BiScSb2S3Te3 (Pm) was studied in PET-OMAD-S+D3(BJ) (machine-learned potential), where its bulk modulus K equals 40 GPa.